Relaxed structures from a DFT study of the gas-phase ligand exchange TaH3Cp2 + Zn(C2H5)2 → TaH2(C2H5)Cp2 + ZnH(C2H5)

They can include metastable forms and fragments. Learned potentials proposed many of the starting structures.

A free molecule (12 C, 17 H and 1 Ta atoms, singlet), relaxed in ωB97X-D3(BJ):
30
pbc="F F F"
Ta -0.22 -0.328 -0.424
C -0.967 1.716 0.302
H -2.026 1.623 0.593
H -0.99 2.41 -0.554
C -0.189 2.369 1.453
H -0.178 1.748 2.365
H 0.87 2.551 1.201
H -0.612 3.347 1.746
C 2.084 0.352 -0.425
H 2.611 0.514 0.514
C 1.396 1.333 -1.173
H 1.287 2.379 -0.903
C 0.835 0.714 -2.319
H 0.23 1.204 -3.08
C 1.232 -0.656 -2.316
H 1.011 -1.387 -3.089
C 1.99 -0.882 -1.142
H 2.446 -1.826 -0.852
C 0.141 -2.285 0.898
H 1.011 -2.916 0.727
C -1.127 -2.441 0.288
H -1.408 -3.215 -0.423
C -1.983 -1.42 0.798
H -3.022 -1.258 0.519
C -1.249 -0.675 1.756
H -1.631 0.162 2.333
C 0.069 -1.181 1.804
H 0.876 -0.811 2.435
H -0.857 -1.332 -1.688
H -1.631 0.192 -1.345

The reactants' complex (14 C, 23 H, 1 Ta and 1 Zn atoms, singlet), relaxed in ωB97X-D3(BJ):
39
pbc="F F F"
Ta -0.783 -0.591 0.807
C -1.734 -0.2 2.945
H -2.171 -1.013 3.521
C -0.388 0.24 3.015
H 0.39 -0.169 3.656
C -0.237 1.329 2.109
H 0.68 1.877 1.908
C -1.504 1.591 1.518
H -1.712 2.377 0.795
C -2.425 0.637 2.015
H -3.48 0.569 1.75
C -0.498 -2.322 -0.805
H 0.378 -2.323 -1.449
C -1.741 -1.698 -1.101
H -1.97 -1.151 -2.013
C -2.605 -1.896 0.003
H -3.629 -1.535 0.086
C -1.905 -2.675 0.976
H -2.305 -3.021 1.928
C -0.611 -2.953 0.467
H 0.157 -3.551 0.953
H 0.839 -0.193 0.161
H 0.659 -1.26 1.52
H -0.977 0.516 -0.564
Zn 0.725 1.025 -1.347
C 1.005 -0.099 -2.985
H 1.047 0.566 -3.867
H 0.157 -0.781 -3.186
C 2.31 -0.911 -2.921
H 3.189 -0.252 -2.825
H 2.344 -1.585 -2.044
H 2.483 -1.543 -3.814
C 1.208 2.839 -0.638
H 0.437 3.253 0.038
H 1.251 3.549 -1.484
C 2.571 2.846 0.076
H 2.606 2.136 0.923
H 2.855 3.837 0.479
H 3.383 2.537 -0.606
